Within r2SCAN + transition-state theory, interstitial H in amorphous Ga-Zn-O with an Ga/Zn atomic ratio of 5/1 (174-atom sample no. 8) (remark: a learned potential made the glass; the activation energy is too high, to judge by measurements) is found to have a lg(D / cm² s⁻¹) at 100 °C, Fermi level at E$_{C}$, with trapping at charge -1 of -17.4, a lg(D / cm² s⁻¹) at 200 °C, Fermi level at E$_{C}$, with trapping at charge -1 of -13.9, a lg(D / cm² s⁻¹) at 300 °C, Fermi level at E$_{C}$, with trapping at charge -1 of -11.6 and a lg(D / cm² s⁻¹) at 400 °C, Fermi level at E$_{C}$, with trapping at charge -1 of -10.0. Within HISS + transition-state theory with r2SCAN prefactors, interstitial H in amorphous In-Ga-Zn oxide (In:Ga:Zn = 1:1:2) (162-atom sample no. 2) (remark: a learned potential made the glass; the activation energy is too high, to judge by measurements) is found to have a lg(D / cm² s⁻¹) at 100 °C, Fermi level at E$_{C}$, with trapping at charge -1 of -22.5, a lg(D / cm² s⁻¹) at 200 °C, Fermi level at E$_{C}$, with trapping at charge -1 of -18.0, a lg(D / cm² s⁻¹) at 300 °C, Fermi level at E$_{C}$, with trapping at charge -1 of -15.0 and a lg(D / cm² s⁻¹) at 400 °C, Fermi level at E$_{C}$, with trapping at charge -1 of -12.9. Within HSE06 + transition-state theory with r2SCAN prefactors, an O vacancy in amorphous In-Ga-Zn oxide (In:Ga:Zn = 3:1:1) (168-atom sample no. 2) (remark: a learned potential made the glass; not checked against measurements) is found to have a log10 D (cm²/s) at 100 °C, q = +2 of -23.5, a log10 D (cm²/s) at 200 °C, q = +2 of -18.8, a log10 D (cm²/s) at 300 °C, q = +2 of -15.8 and a log10 D (cm²/s) at 400 °C, q = +2 of -13.7. hydrogen interstitial (H_i) in amorphous Ga$_{2}$O$_{3}$ (180-atom sample no. 2) was studied in HSE06 (relaxed in HSE06) + transition-state theory with r2SCAN prefactors (remark: a learned potential made the glass; the activation energy is too high, to judge by measurements), where its lg(D / cm² s⁻¹) at 100 °C, Fermi level at E$_{C}$, with trapping at charge -1 equals -23.0, its lg(D / cm² s⁻¹) at 200 °C, Fermi level at E$_{C}$, with trapping at charge -1 equals -18.4, its lg(D / cm² s⁻¹) at 300 °C, Fermi level at E$_{C}$, with trapping at charge -1 equals -15.3 and its lg(D / cm² s⁻¹) at 400 °C, Fermi level at E$_{C}$, with trapping at charge -1 equals -13.2. H interstitial in 1:3:2 (In:Ga:Zn) amorphous In-Ga-Zn oxide (168-atom sample no. 1) was studied in HISS + transition-state theory with r2SCAN prefactors (remark: a learned potential made the glass; the activation energy is too high, to judge by measurements; the highest saddle's energy is only estimated), where its lg(D / cm² s⁻¹) at 100 °C, Fermi level at E$_{C}$, with trapping at charge -1 equals -20.7, its lg(D / cm² s⁻¹) at 200 °C, Fermi level at E$_{C}$, with trapping at charge -1 equals -16.6, its lg(D / cm² s⁻¹) at 300 °C, Fermi level at E$_{C}$, with trapping at charge -1 equals -13.9 and its lg(D / cm² s⁻¹) at 400 °C, Fermi level at E$_{C}$, with trapping at charge -1 equals -12.0. interstitial H in amorphous In-Ga-O with an In/Ga atomic ratio of 1/1 (180-atom sample no. 4) was studied in r2SCAN + transition-state theory (remark: a learned potential made the glass; the activation energy is too high, to judge by measurements), where its log10 D (cm²/s) at 100 °C, q = +1 equals -18.0, its log10 D (cm²/s) at 200 °C, q = +1 equals -14.5, its log10 D (cm²/s) at 300 °C, q = +1 equals -12.2 and its log10 D (cm²/s) at 400 °C, q = +1 equals -10.7. hydrogen interstitial in low-density a-InGaZnO$_{4}$ with a density of 5.53 g cm⁻³ (168-atom sample no. 3) was studied in r2SCAN + transition-state theory (remark: a learned potential made the glass; the activation energy is too high, to judge by measurements), where its log10 D (cm²/s) at 100 °C, q = +1 equals -19.6, its log10 D (cm²/s) at 200 °C, q = +1 equals -15.9, its log10 D (cm²/s) at 300 °C, q = +1 equals -13.6 and its log10 D (cm²/s) at 400 °C, q = +1 equals -11.9. Within HSE06 + transition-state theory with r2SCAN prefactors, interstitial H in amorphous In-Zn-O with an In/Zn atomic ratio of 1/3 (153-atom sample no. 1) (remark: a learned potential made the glass; the activation energy is too high, to judge by measurements) is found to have a log10 D (cm²/s) at 100 °C, q = +1 of -16.7, a log10 D (cm²/s) at 200 °C, q = +1 of -13.4, a log10 D (cm²/s) at 300 °C, q = +1 of -11.3 and a log10 D (cm²/s) at 400 °C, q = +1 of -9.9. oxygen vacancy in amorphous mixed Ga–Zn oxide, metal ratio Ga:Zn = 1:2 (156-atom sample no. 4) was studied in HSE06 + transition-state theory with r2SCAN prefactors (remark: a learned potential made the glass; not checked against measurements), where its lg(D / cm² s⁻¹) at 100 °C, Fermi level at E$_{C}$, with trapping at charge 0 equals -27.9, its lg(D / cm² s⁻¹) at 200 °C, Fermi level at E$_{C}$, with trapping at charge 0 equals -21.9, its lg(D / cm² s⁻¹) at 300 °C, Fermi level at E$_{C}$, with trapping at charge 0 equals -18.0 and its lg(D / cm² s⁻¹) at 400 °C, Fermi level at E$_{C}$, with trapping at charge 0 equals -15.3. Within HISS + transition-state theory with r2SCAN prefactors, an O vacancy in amorphous In-Ga-Zn oxide (In:Ga:Zn = 1:4:1) (174-atom sample no. 5) (remark: a learned potential made the glass; not checked against measurements; the highest saddle's energy is only estimated) is found to have a lg(D / cm² s⁻¹) at 100 °C, Fermi level at E$_{C}$, with trapping at charge 0 of -37.5, a lg(D / cm² s⁻¹) at 200 °C, Fermi level at E$_{C}$, with trapping at charge 0 of -29.7, a lg(D / cm² s⁻¹) at 300 °C, Fermi level at E$_{C}$, with trapping at charge 0 of -24.6 and a lg(D / cm² s⁻¹) at 400 °C, Fermi level at E$_{C}$, with trapping at charge 0 of -20.9. oxygen vacancy (V_O) in a-In$_{2}$O$_{3}$ (180-atom sample no. 1) was studied in r2SCAN + transition-state theory (remark: a learned potential made the glass; not checked against measurements; the highest saddle's energy is only estimated; corrected for the glass's own relaxation; a lower path may be missing), where its log10 D (cm²/s) at 100 °C, q = +2 equals -12.4, its log10 D (cm²/s) at 200 °C, q = +2 equals -10.2, its log10 D (cm²/s) at 300 °C, q = +2 equals -8.9 and its log10 D (cm²/s) at 400 °C, q = +2 equals -7.9. Within r2SCAN + transition-state theory, an O vacancy in amorphous In-Ga-Zn oxide (In:Ga:Zn = 2:3:1) (174-atom sample no. 2) (remark: a learned potential made the glass; not checked against measurements; corrected for the glass's own relaxation) is found to have a lg(D / cm² s⁻¹) at 100 °C, Fermi level at E$_{C}$, with trapping at charge 0 of -25.7, a lg(D / cm² s⁻¹) at 200 °C, Fermi level at E$_{C}$, with trapping at charge 0 of -20.6, a lg(D / cm² s⁻¹) at 300 °C, Fermi level at E$_{C}$, with trapping at charge 0 of -17.3 and a lg(D / cm² s⁻¹) at 400 °C, Fermi level at E$_{C}$, with trapping at charge 0 of -15.0. Within r2SCAN + transition-state theory, oxygen vacancy in amorphous mixed Ga–Zn oxide, metal ratio Ga:Zn = 1:1 (162-atom sample no. 3) (remark: a learned potential made the glass; not checked against measurements) is found to have a lg(D / cm² s⁻¹) at 100 °C, Fermi level at E$_{C}$, with trapping at charge 0 of -20.3, a lg(D / cm² s⁻¹) at 200 °C, Fermi level at E$_{C}$, with trapping at charge 0 of -15.9, a lg(D / cm² s⁻¹) at 300 °C, Fermi level at E$_{C}$, with trapping at charge 0 of -13.2 and a lg(D / cm² s⁻¹) at 400 °C, Fermi level at E$_{C}$, with trapping at charge 0 of -11.3. V_O in amorphous In-Ga-Zn-O (In:Ga:Zn = 5:1:6 at. ratio) (162-atom sample no. 2) was studied in HSE06 + transition-state theory with r2SCAN prefactors (remark: a learned potential made the glass; not checked against measurements; corrected for the glass's own relaxation), where its lg(D / cm² s⁻¹) at 300 °C, Fermi level at E$_{C}$, with trapping at charge 0 equals -13.5 and its lg(D / cm² s⁻¹) at 400 °C, Fermi level at E$_{C}$, with trapping at charge 0 equals -11.6. oxygen vacancy in amorphous mixed In–Ga oxide, metal ratio In:Ga = 3:1 (180-atom sample no. 8) was studied in HSE06 (relaxed in HSE06) + transition-state theory with r2SCAN prefactors (remark: a learned potential made the glass; not checked against measurements; the highest saddle's energy is only estimated; corrected for the glass's own relaxation), where its log10 D (cm²/s) at 100 °C, q = +2 equals -21.3, its log10 D (cm²/s) at 200 °C, q = +2 equals -16.7, its log10 D (cm²/s) at 300 °C, q = +2 equals -13.7 and its log10 D (cm²/s) at 400 °C, q = +2 equals -11.6. oxygen vacancy in amorphous mixed In–Zn oxide, metal ratio In:Zn = 1:2 (156-atom sample no. 5) was studied in HISS + transition-state theory with r2SCAN prefactors (remark: a learned potential made the glass; not checked against measurements), where its lg(D / cm² s⁻¹) at 100 °C, Fermi level at E$_{C}$, with trapping at charge 0 equals -20.6, its lg(D / cm² s⁻¹) at 200 °C, Fermi level at E$_{C}$, with trapping at charge 0 equals -16.3, its lg(D / cm² s⁻¹) at 300 °C, Fermi level at E$_{C}$, with trapping at charge 0 equals -13.5 and its lg(D / cm² s⁻¹) at 400 °C, Fermi level at E$_{C}$, with trapping at charge 0 equals -11.6. an O vacancy in amorphous In-Ga-Zn oxide (In:Ga:Zn = 2:1:3) (162-atom sample no. 4) was studied in HSE06 + transition-state theory with r2SCAN prefactors (remark: a learned potential made the glass; not checked against measurements; corrected for the glass's own relaxation), where its log10 D (cm²/s) at 100 °C, q = +2 equals -22.3, its log10 D (cm²/s) at 200 °C, q = +2 equals -17.7, its log10 D (cm²/s) at 300 °C, q = +2 equals -14.8 and its log10 D (cm²/s) at 400 °C, q = +2 equals -12.7. Within HSE06 + transition-state theory with r2SCAN prefactors, oxygen vacancy in amorphous mixed In–Zn oxide, metal ratio In:Zn = 1:5 (mean over samples) (remark: a learned potential made the glass; not checked against measurements) is found to have a log10 D (cm²/s) at 100 °C, q = +2 of -18.3, a log10 D (cm²/s) at 200 °C, q = +2 of -14.7, a log10 D (cm²/s) at 300 °C, q = +2 of -12.3 and a log10 D (cm²/s) at 400 °C, q = +2 of -10.6. V_O in amorphous In-Ga-Zn-O (In:Ga:Zn = 5:1:3 at. ratio) (168-atom sample no. 5) was studied in HSE06 (relaxed in HSE06) + transition-state theory with r2SCAN prefactors (remark: a learned potential made the glass; not checked against measurements), where its log10 D (cm²/s) at 100 °C, q = +2 equals -20.3, its log10 D (cm²/s) at 200 °C, q = +2 equals -16.2, its log10 D (cm²/s) at 300 °C, q = +2 equals -13.5 and its log10 D (cm²/s) at 400 °C, q = +2 equals -11.7. Within HSE06 + transition-state theory with r2SCAN prefactors, oxygen vacancy in amorphous mixed Ga–Zn oxide, metal ratio Ga:Zn = 2:1 (168-atom sample no. 8) (remark: a learned potential made the glass; not checked against measurements; corrected for the glass's own relaxation) is found to have a log10 D (cm²/s) at 100 °C, q = +2 of -21.5, a log10 D (cm²/s) at 200 °C, q = +2 of -17.4, a log10 D (cm²/s) at 300 °C, q = +2 of -14.8 and a log10 D (cm²/s) at 400 °C, q = +2 of -13.0. Within HSE06 + transition-state theory with r2SCAN prefactors, interstitial H in amorphous In-Ga-Zn oxide (In:Ga:Zn = 1:1:4) (156-atom sample no. 5) (remark: a learned potential made the glass; the activation energy is too high, to judge by measurements) is found to have a log10 D (cm²/s) at 100 °C, q = +1 of -18.7, a log10 D (cm²/s) at 200 °C, q = +1 of -14.8, a log10 D (cm²/s) at 300 °C, q = +1 of -12.3 and a log10 D (cm²/s) at 400 °C, q = +1 of -10.6. V_O in amorphous In-Ga-Zn-O (In:Ga:Zn = 3:2:1 at. ratio) (174-atom sample no. 5) was studied in DD-PBE0 + transition-state theory with r2SCAN prefactors (remark: a learned potential made the glass; not checked against measurements), where its log10 D (cm²/s) at 100 °C, q = +2 equals -19.0, its log10 D (cm²/s) at 200 °C, q = +2 equals -15.3, its log10 D (cm²/s) at 300 °C, q = +2 equals -12.8 and its log10 D (cm²/s) at 400 °C, q = +2 equals -11.1. oxygen vacancy in amorphous mixed In–Zn oxide, metal ratio In:Zn = 2:1 (168-atom sample no. 7) was studied in HSE06 + transition-state theory with r2SCAN prefactors (remark: a learned potential made the glass; not checked against measurements; corrected for the glass's own relaxation), where its log10 D (cm²/s) at 100 °C, q = +2 equals -17.9, its log10 D (cm²/s) at 200 °C, q = +2 equals -14.5, its log10 D (cm²/s) at 300 °C, q = +2 equals -12.3 and its log10 D (cm²/s) at 400 °C, q = +2 equals -10.8. Within HSE06 (relaxed in HSE06) + transition-state theory with r2SCAN prefactors, oxygen vacancy in amorphous mixed In–Zn oxide, metal ratio In:Zn = 5:1 (174-atom sample no. 1) (remark: a learned potential made the glass; not checked against measurements) is found to have a log10 D (cm²/s) at 100 °C, q = +2 of -18.0, a log10 D (cm²/s) at 200 °C, q = +2 of -14.7, a log10 D (cm²/s) at 300 °C, q = +2 of -12.4 and a log10 D (cm²/s) at 400 °C, q = +2 of -10.9.